DFT results

With harmonic transition-state theory on RPBE//rev-vdW-DF2, we obtain for the dissociation of adsorbed SiHI3 into adsorbed SiI3 and adsorbed H on the Si-terminated (021) surface of C49-TiSi2 (indexed with a < c < b) (remark: the surface itself rearranges; an adsorbate has partly split) a log10 of the backward rate constant in s⁻¹ (300 °C, per site at unit coverages) of 5.7.